Simulation summary

We ran HSE06 hybrid DFT on Co on Al's site in alpha-Al2O3 in R-3c (charge -1, 3 unpaired electrons) and found that its on-site IFC of Co (softest axis) is 13.0 eV/Å², its on-site IFC of Co (intermediate axis) is 19.6 eV/Å² and its on-site force constant of Co along the stiffest direction is 19.6 eV/Å².